DFT results

amorphous In-Ga-Zn oxide (In:Ga:Zn = 1:2:1), O atom (bonded to 1 In and 2 Ga; 2.42 Å from the defect) at interstitial H (charge -1; as H on metal; nearest metals Zn at 1.6 Å, In at 2.2 Å, Ga at 2.2 Å, Ga at 3.3 Å and Zn at 3.6 Å)
functional: r2SCAN
remark: such values missed their lab check; a learned potential made the glass; usually not the lowest form at this charge; includes a lasting rearrangement of the glass
¹⁷O QCC (C_Q): 4.35 MHz
EFG asymmetry parameter η: 0.87